- C substituting for Si at the coincidence interface of B20 CoSi(001) with Ti-terminated TiN(111), Si-site substitutional solute 0.6 Å off the interface plane, 1 solute per 1.15 nm², 6:15 surface-cell ratio, 0° in-plane rotation, TiN under 1.5% and -2.4% strain: DFT (r2SCAN) (remark: not checked against measurements; an idealized interface, with no sites tried inside the TiN; may not be fully relaxed; the host has moments that may be an artifact; the interface was relaxed in a higher electronic state; the solute relaxes over 1 Å off that site) E_seg vs. substitutional solute in bulk CoSi (E_seg < 0: segregation favored) -2.25 eV
- S substituting for Co at the coincidence interface of B20 CoSi(001) with Ta-terminated WC-type TaN(0001), solute coverage 1 atom per 1.54 nm², 8:21 coincidence cell, 0° rotation, TaN strained -0.5% and -1.5%: DFT (r2SCAN) (remark: not checked against measurements; an idealized interface, with no sites tried inside the TaN; the host has moments that may be an artifact; the interface was relaxed in a higher electronic state; the solute relaxes over 1 Å off that site) lowest segregation energy, referenced to a substitutional site in bulk CoSi (negative values favour segregation) -3.48 eV
- Si substituting for Co at the coincidence interface of B20 CoSi(001) with Ru(0001), substituting on the most open Co site, one antisite atom per 0.96 nm², matched at 5:15 surface cells, rotated by 11.6°, Ru strained by 2.5% and -1.4%: DFT (r2SCAN) (remark: not checked against measurements; an idealized interface, with no sites tried inside the Ru; the host has moments that may be an artifact; the interface was relaxed in a higher electronic state; the antisite atom relaxes over 1 Å off that site) E_seg vs. substitutional solute in bulk CoSi (E_seg < 0: segregation favored) -2.14 eV
- S substituting for Si at the B20 CoSi(001)/O-terminated α-quartz SiO2(0001) coincidence interface, on the most open Si position, 1 solute per 1.54 nm², 8:7 surface-cell ratio, 0° in-plane rotation, SiO2 under 2.9% and 1.8% strain: DFT (r2SCAN) (remark: not checked against measurements; an idealized interface, with no sites tried inside the SiO2; the partner has distorted; the host has moments that may be an artifact; the interface was relaxed in a higher electronic state; the solute relaxes over 1 Å off that site) E_seg vs. substitutional solute in bulk CoSi (E_seg < 0: segregation favored) -2.23 eV